When LaCu3Cr4O12 (space group Im-3, #204) is calculated with r2SCANh, the formation energy is -2.0 eV/atom.